First-principles data

We ran rev-vdW-DF2 on an ordered monolayer of the phosphonic acid C11H26NO3P (R-PO(OH)2 → RPO3H* + ½ H2, R = 11-aminoundecyl) on bare Cu(111) (3.64 molecules per nm², 1 per cell) (remark: this kind of calculation missed its lab check) and found that its monolayer height, measured from the uncoated surface's highest atom to the molecules' highest atom with H omitted is 12.2 Å. When P42/nmc tetragonal Hf0.5Zr0.5O2, Gd on 6.25% of cation sites, compensating O vacancies on 1.56% of O sites (Hf15Zr15Gd2O63 SQS supercell, one configuration, matched to the polar phase's (001) plane at -1% biaxial strain, own lowest-energy orientation) is calculated with HSE06 on r²SCAN+rVV10 geometries (remark: not checked against measurements; the tetragonal cell is distorted, and is tetragonal only on average; 4f levels left out), the theoretical band gap Eg (counting any defect levels) is 5.72 eV. When an In atom (bonded to 4 O at 1.95 to 2.19 Å; 3.0 Å from the defect's centre; 0.4 Å into the amorphous SiO2 from the interface) at an O vacancy with added F (charge +1; 1.3 Å into the amorphous InGaZnO4 from the interface) in a stack of amorphous SiO2 on amorphous InGaZnO4 is calculated with r²SCAN ΔSCF on HSE06 geometries (remark: atoms' shifts narrowly missed their lab check; one small model of the interface; includes a wider rearrangement of the stack), the EB(In 3d, with defect) − EB(In 3d, same atom without defect) is 0.88 eV. We ran transition-state theory on HSE06-D3(BJ)//r²SCAN+rVV10 on the reaction O-H* + Hf(NMe2)4 → O-Hf(NMe2)3* + HNMe2 (Hf(NMe2)4 = tetrakis(dimethylamido)hafnium) at a full inhibitor layer of butanoic acid (bound by nPrCOOH + OH* → C4H7O2* + H2O; 3.4 per nm²), less one molecule per cell, on amorphous SiO2 surface bearing 4.1 OH groups per nm² (at a gas pressure of 10 Pa, in a 1.45 nm² simulation cell) (remark: not checked against measurements; from a constrained structure, not a true saddle; one patch of a glass that a learned potential made; the slab has a lower form; the true top may be higher; with estimated vibrations) and found that its log10 of the forward rate constant from the adsorbed state (s⁻¹) at 250 °C is 10.8. We ran RPBE on the asymmetric 38.8° grain boundary (-8 -11 10)/(16 -5 -2) (Σ95) in CsCl-type NiAl (remark: not checked against measurements) and found that its interfacial energy of the grain boundary is 1.04 J m⁻². We ran HSE06-D3//r²SCAN+rVV10 on HCl adsorbate on a hydroxylated monoclinic ZrO2(001) surface with a bridging OH coverage of 7.5 per nm² (coverage 0.93 per nm², reacted: split into Cl (on Zr) and H (on O), 1 Cl-H bond opened) (remark: not checked against measurements; other products may be lower) and found that its reactive adsorption energy from the gas (negative if exothermic) is -1.58 eV. When a wurtzite AlN (0001) slab model (space group P63mc, 6 cation layers, no substrate) (2×2 in-plane supercell, A = 33 Å², 3 NH2⁻ added to the positive termination and an equal number of H⁺ to the negative one) is calculated with r²SCAN+rVV10 (remark: not checked against measurements), the ⟨q_Bader⟩ of cations in cation layer 1 (numbered from the surface that P points to) is 2.41 e, the ⟨q_Bader⟩ of cations in cation layer 2 (numbered from the surface that P points to) is 2.41 e, the ⟨q_Bader⟩ of cations in cation layer 3 (numbered from the surface that P points to) is 2.41 e, the ⟨q_Bader⟩ of cations in cation layer 4 (numbered from the surface that P points to) is 2.41 e, the ⟨q_Bader⟩ of cations in cation layer 5 (numbered from the surface that P points to) is 2.41 e and the ⟨q_Bader⟩ of cations in cation layer 6 (numbered from the surface that P points to) is 2.41 e. When δ-AuSn [P63/mmc] is calculated with r²SCAN+SOC + Boltzmann transport (remark: the same calculation in r2SCAN missed its lab check), the EMFP at 295 K, ∥ a (ρλ product / phonon-limited resistivity) is 9.27 nm, the EMFP at 295 K, ∥ c (ρλ product / phonon-limited resistivity) is 8.12 nm, the current-weighted electron mean free path along the a axis at 295 K is 9.41 nm and the current-weighted electron MFP along c at 295 K is 9.26 nm.